{"formula": "isolated neutral B–La diatomic system", "case": "lowest electronic state found, classical scattering, repulsive part of the potential, vs. center-of-mass energy", "xc": "scalar-relativistic ωB97M-V", "remark": "not checked against measurements", "momentum-transfer cross section (at 100 eV) [Å²]": 2.84, "momentum-transfer cross section (at 300 eV) [Å²]": 1.58, "momentum-transfer cross section (at 1000 eV) [Å²]": 0.727, "momentum-transfer cross section (at 3000 eV) [Å²]": 0.309}